DFT results

* orthorhombic TiW (Cmmm, #65): EAM (force field) volume 17 Å³ per atom